Simulation summary

Formula	Space group	System	Theory	Remark	Result
thermal atomic layer deposition of Mo3Si on the silicon-terminated (110) surface of Mo3Si from Mo(N(CH3)2)4 followed by SiH4	-	doses: 10 Pa for 2 s then 100 Pa for 10 s, with 5 s purges	a mean-field microkinetic model on rev-vdW-DF2 (worse than guessing on published processes)	this model missed its lab check; growth from the precursor alone may be false; the model has no sink for the precursor's carbon, so any that stays limits growth; saturation is unsure, as dense layers rebuild the surface; no growth of Mo3Si, with solid C favoured; that may be false, as this functional puts deposition too far uphill; the precursor alone deposits more if its residues can form a compound; not yet steady	net Mo growth per cycle (300 °C) 0.11 atoms/nm²; net Si growth per cycle (300 °C) 0.22 atoms/nm²; net Mo growth per cycle (400 °C) 0.076 atoms/nm²; net Si growth per cycle (400 °C) 0.15 atoms/nm²
O vacancy near the interface of Hf0.5Zr0.5O2/SiO2 on the (001) surface of Si	-	1.0 Å into the amorphous SiO2 from interface 4, the lower (001) face of Si against SiO2, at a site bonded to 2 Si	TASK	one site in one model; a metastable level in HSE06; not converged with the cell's size; the same calculation in HSE06 missed its lab check	transition level above valence band of Si (+2/+1) 0.40 eV
a 3-atom Mg cluster on bare TiC(100)	-	unreacted with the surface	RPBE	the same calculation in r2SCAN+rVV10 missed its lab check	energy of the heaped or upright form less the flat-lying form 0.57 eV
amorphous mixed oxide of indium, gallium and zinc in the atomic proportions 2:3:1	-	O atom (neighbours Ga at 1.86 Å (which has 5 O), Ga at 1.87 Å (4 O), Ga at 1.93 Å (5 O)), defect-free, quenched sample 4	HSE06 ΔSCF on r2SCAN geometries	not checked against measurements; a learned potential made the glass	core-level O 1s binding-energy shift (relative to its element's mean in the defect-free film) 0.91 eV
reaction chd* → cyclo[CH2CHCHCHCHCH]* + H* on Ir(111) precovered with 6.8 Cl per nm²	-	1.03 nm² cell, chd: 1,3-cyclohexadiene	harmonic transition-state theory on r2SCAN+rVV10//rev-vdW-DF2	the same calculation in rev-vdW-DF2 missed its lab check on clean surfaces' barriers; the barrier may be too high, as the path starts above the reactants' lowest state; the layer rearranges into a higher form than its reference, and a lower one may exist; any barrier to entering the layer is left out; may be too fast, as any rise to the separated fragments isn't counted	log10 of the reaction probability per collision from the gas (300 °C, if the layer doesn't block it) 0.0
2×1-reconstructed 3C-SiC(001) surface, otherwise fully H-terminated	-	reaction C2H2(g) → C2H2* (addition to dangling bonds; one C atom bonds to the bare site) at a bare Si atom, a neighbouring Si bears H, 1.52 nm² cell	ωB97M-V//r2SCAN+rVV10	r2SCAN+rVV10 missed its lab check on barriers	activation barrier (from the adsorbed state) 0.20 eV; transition-state energy (relative to the separated reactants) -0.01 eV; reverse barrier 1.04 eV; overall barrier (largest rise from any state to a later one) 0.20 eV
homogeneous gas-phase conversion of RhCl3 to Rh(N(CH3)2)Cl2 by ligand exchange with Al(N(CH3)2)3 releasing Al(N(CH3)2)2Cl	-	-	ωB97X-D3(BJ)	-	Al-Cl distance (new bond in the second product) 2.10 Å; Al-Cl Mayer bond order (new bond in the second product) 1.13; Hirshfeld charge on the Al in the second product 0.57 e
a regular Hf-O bond near the interface of orthorhombic Hf0.5Zr0.5O2(100) on amorphous SiO2	-	0.2 Å into the orthorhombic Hf0.5Zr0.5O2 from interface 1, total charge 0, reaction: among the atoms of Hf-O + HF, a step that breaks Zr-O, Hf-O, Hf-O, Hf-O, Si-O and F-H and forms Zr-O, Hf-O, Hf-O, Si-F and O-H	HSE06 hybrid DFT	one path at one site in one model; a more direct path may be much lower; an end point may not be fully relaxed; not checked against measurements	forward barrier 1.50 eV
a single Zr adatom at a close-packed step of Cu(100)	-	-	transition-state theory on PBEsol with r2SCAN+rVV10's prefactor	the same calculation in r2SCAN+rVV10 missed its lab check on barriers; the adatom is metastable, as it's lower once it enters or rearranges the surface; the prefactor is assumed, and may be tenfold off	rate per path of descending the step by exchange (25 °C) 3e+08 s⁻¹; rate per path of descending the step by exchange (100 °C) 1.9e+09 s⁻¹; rate per path of descending the step by exchange (250 °C) 1.5e+10 s⁻¹; rate per path of descending the step by exchange (400 °C) 4.9e+10 s⁻¹
α-cristobalite SiO2(101) with 4.9 single silanols per nm²	-	band of the O-H stretch of weakly hydrogen-bonded OH bonded to Si (2 modes per cell) at the reacting site before the step O-Ru(C5H5)* + HCOOH → O-Ru(O2CH)* + CpH (earlier: RuCp2 binds at O-H and loses Cp as CpH), 1.6 nm² cell	r2SCAN+rVV10	-	mean length of the stretching bonds 0.969 Å; Cartesian force constant between the bond's two atoms (along the bond) 46.7 eV/Å²; hydrogen-bond length from H to O 2.26 Å
O-site Cl dopant in low-density a-InGaZnO4 (5.53 g/cc)	-	charge +1, as a chloride ion, with Cl bonded to In at 2.49 Å, Zn at 2.74 Å	r2SCAN meta-GGA	a learned potential made the glass	highest harmonic wavenumber of the defect's atoms, with the host held 262 cm-1; Bader charge of that Cl -0.69 e
TaN	P-62m	W interstitial (W_i)	RPBE on r2SCAN geometries	not checked against measurements; may not be converged with the cell's size	solution energy (against bulk W) 9.81 eV
the aqueous cleavage of the Ge-Ge bond of Ge(GeH3)(OH)2-GeH3 (a cluster model of germanium) by HF	-	no further explicit waters, etchant at 1 mol/L, direct path with no adduct	r2SCAN-D4/SMD//B3LYP-D4	this method missed its lab check; the change with temperature is unreliable; ωB97M-V's barriers for Ge and SiGe are far above those from measured etch rates	log10 of the Eyring rate per bond in s⁻¹ (80 °C, 1 mol/L of etchant) -11.0
the gas-phase ligand exchange WH3(O)F + BH3 → WH4(O) + BH2F	-	-	PBE0-D3(BJ)//ωB97X-D3(BJ)	not checked against measurements	reaction enthalpy at 298 K 45.8 kJ/mol
TeO2 with an amorphous structure	-	reaction Te-O + HF → Te-F + H-O of one molecule with one Te-O bond, at one 1.84 Å bond picked for a low transition state and for a low product, with the attacked Te bonded to 3 O, and the leaving O to 1 Te	PBE0-D3(BJ) on r2SCAN+rVV10 geometries	a learned potential made the glass; the molecule splits at another bond first; the attacked bond doesn't fully break	theoretical gap of the cell at Γ (in the product) 4.60 eV
Si(100)-(2×1), with one F on each dimer atom	-	N atom (in H8NSi3; bonded to 3 Si) of reacted trisilylamine (split into FH8NSi3 (with F from the slab, with no bond to the surface) and H (on Si)), coverage 0.85 per nm²	PBEsol ΔSCF on r2SCAN+rVV10 geometries	not checked against measurements; other products may be lower	core-level N 1s binding-energy shift (relative to N bonded to 3 Si in gaseous SiH3(NSi2H6)) -0.23 eV
Al-O bond breaking by H2O2(aq), without O-O scission, in Al2O3 modeled as an AlF2(H2O)-OAl(OH)2(H2O) cluster	-	3 further explicit waters, etchant at 1 mol/L, a path on which the metal first binds the new group	ωB97M-V/C-PCM//B3LYP-D4	this method missed its lab check; includes the metal's uptake of water; the metal may hold too few waters; forms with a further bridge, which can be much lower, were left out	Gibbs energy of the reactant complex relative to the separated reactants (25 °C) -44.1 kJ/mol; Gibbs energy of the first intermediate relative to the separated reactants (with the bond whole and a new group other than water on the metal, 25 °C) -45.2 kJ/mol; Gibbs energy of the second transition state relative to the separated reactants (2 H transfers, 25 °C) -13.1 kJ/mol; Gibbs energy of the second intermediate relative to the separated reactants (with the bond whole and a new group other than water on the metal, 25 °C) -32.0 kJ/mol; Gibbs energy of the third transition state relative to the separated reactants (Al-O breaks, 25 °C) 12.7 kJ/mol
rearranged form of bare β-Si3N4(0001)	-	one impact of a neutral 25 eV He atom, incident along the normal, on a line that passes 1.78 Å from N 0.8 Å below the top and 0.46 Å from Si 1.9 Å below the top, slab at 0 K, depths below the host's highest atom, negative above it	r2SCAN molecular dynamics	the pseudopotentials make the closest collision's repulsion too low; one trajectory, not a mean	distance from the projectile to its nearest atom (at 0.4 fs) 2.83 Å; distance from the projectile to its nearest atom (at 2.2 fs) 2.36 Å; distance from the projectile to its nearest atom (at 4.1 fs) 2.00 Å; distance from the projectile to its nearest atom (at 6 fs) 1.43 Å; distance from the projectile to its nearest atom (at 8.4 fs) 0.90 Å; distance from the projectile to its nearest atom (at 8.9 fs) 0.89 Å
aqueous Si-N acid hydrolysis of SiF3-NHSi(OH)3 (SiN cluster model) with H3O⁺	-	3 further explicit waters, etchant at 1 mol/L, associative path	B3LYP-D4/C-PCM	this method missed its lab check; ωB97M-V's Si-N barriers are far below those from measured etch rates	Gibbs energy rise at 25 °C (between the two points that set ωB97M-V's barrier) 47.8 kJ/mol
bilayer of ZrSSe (S-Zr-Se from the bottom) sliding from AbC AbC to AbC BcA stacking	-	sites lettered from the bottom, anions in capitals	DFT-LDA	not checked against measurements	peak interlayer shear stress (out of AbC AbC stacking) 641 MPa
Ti(CH3)Cl3* on Si-terminated C54-TiSi2(111) precovered by Ti* at 17.6 nm⁻²	-	1.36 nm² cell	r2SCAN+rVV10//rev-vdW-DF2	the same calculation in rev-vdW-DF2 missed its lab check on clean surfaces; the program warned about an electronic state; it may split as it lands	adsorption energy (negative if bound) -5.69 eV
GaN(10-10) surface with each top-layer Ga capped by one NH2 and each top-layer N by one H	-	band of the rock of NH2 bonded to Ga (one mode per cell) at the reacting site after the step N-H* + SiMe3(NMe2) → N-SiMe3* + HNMe2, 1.0 nm² cell	rev-vdW-DF2	the product may have lower forms	harmonic wavenumber 872 cm-1
In2O3 with an amorphous structure	-	one He atom, at one cell's bottleneck, in a ring of 4 In and 4 O atoms, centred 1.41 Å from the nearest atom of the undisturbed glass, closest contact He to In 2.17 Å	r2SCAN+rVV10	not checked against measurements; a learned potential made the glass; bonds of the glass change	barrier to permeation (highest point of the easiest path through the glass, relative to the free gas) 1.39 eV; barrier to diffusion (highest point of the easiest path through the glass, relative to the lowest site) 1.20 eV; zero-point correction to the barrier to permeation 0.07 eV
the aqueous cleavage of the Si-N bond of Si(OH)3-NHSiF3 (a cluster model of silicon nitride) by water (helped by H3PO4)	-	3 further explicit waters, etchant at 1 mol/L, associative path	PBE0-D3(BJ)/SMD//B3LYP-D4	this method missed its lab check; the change with temperature is unreliable; ωB97M-V's Si-N barriers are far below those from measured etch rates	log10 of the Eyring rate per bond in s⁻¹ (80 °C, 1 mol/L of etchant) 0.5; log10 of the Eyring rate per bond in s⁻¹ (160 °C, 1 mol/L of etchant) 0.7
NiSi	Pnma	one extra Fe atom, having taken the site of one Ni, which it pushed off	r2SCAN meta-GGA	-	Bader charge of Fe -0.18 e; magnetic moment of Fe 1.26 μB; relaxation volume 13.1 Å³; shortest Fe-Si distance 2.29 Å; shortest Fe-Ni distance 2.47 Å
bare Ag(111)	-	ordered monolayer of the sulfonic acid C18H38O3S (R-SO3H → RSO3* + ½ H2, R = octadecyl), 3.97 molecules per nm², 2 per cell	rev-vdW-DF2	this kind of calculation missed its lab check; such tilts were far too large	mean tilt of the tails from the surface normal 48 degrees
baddeleyite-type HfO2	-	substitutional La impurity at the Hf site next to a substitutional W impurity at the Hf site (La_Hf–W_Hf), charge -2, spin 3/2, about C1 symmetry, nucleus: La with 7 O at 2.24 to 2.48 Å, part of the defect, 3.83 Å from the atom with the most spin	PBEsol on HSE06 geometries	-	net spin on the atom (in its Voronoi cell) 0.016 electrons
gaseous BCl3(AsH3)	-	name: (arsine)trichloroboron	binary-encounter-Bethe (BEB) theory on G0W0 levels//ωB97X-D3(BJ)	not checked against measurements	total electron-impact ionization cross section at 12 eV 0.552 Å²; total electron-impact ionization cross section at 15 eV 2.81 Å²; total electron-impact ionization cross section at 20 eV 7.24 Å²; total electron-impact ionization cross section at 30 eV 13.0 Å²; total electron-impact ionization cross section at 50 eV 17.2 Å²; total electron-impact ionization cross section at 70 eV 17.6 Å²
PtAl2	Fm-3m	In on Pt's site	PBEsol on r2SCAN geometries	not checked against measurements	solution energy (against bulk In and bulk Pt) 3.04 eV
amorphous mixed oxide of indium, gallium and zinc in the atomic proportions 1:4:1	-	Ga atom (bonded to 5 O; 3.03 Å from the defect) at an O vacancy holding two H (charge +2; as one H on metal and a hydroxyl; the missing O was bonded to 2 Ga and 1 Zn; nearest metals Ga at 1.8 Å, Ga at 1.9 Å, Zn at 2.6 Å, Ga at 2.9 Å and Ga at 3.7 Å)	LAK on r2SCAN geometries	such values missed their lab check; a learned potential made the glass	quadrupole coupling C_Q of ⁷¹Ga -7.7 MHz
tetragonal (P42/nmc) ZrO2 with La on 6.25% of the cation sites and compensating vacancies on 1.56% of the O sites	-	clamped to the polar phase's (111) plane at 0% biaxial strain, in its own lowest orientation, one quasi-random Zr30La2O63 cell	r2SCAN+rVV10	this method missed its lab check	energy relative to the polar Pca21 film 1.4 meV per formula unit
GaAs	-	substitutional Ag impurity at the Ga site (Ag_Ga), net spin 2 μB at charge 0 and 1 μB at charge -1	HISS	such barriers missed their lab check, and real ones can be far lower	Marcus capture barrier (hole capture at charge -1) 0.13 eV